DFT results

(110) tetragonal Co3Ga2 surface (space group No. 123), slab thickness = 7.9 Å
functional: PBEsol
average distance from each atom to its closest neighbor: 2.393 Å
slab thickness d between the centres of the outermost atoms: 6.400 Å
minimum distance between any two atoms: 2.298 Å

Ta5W4Zn (space group P4/mmm)
functional: HISS
theoretical electronic band gap: 0.00 eV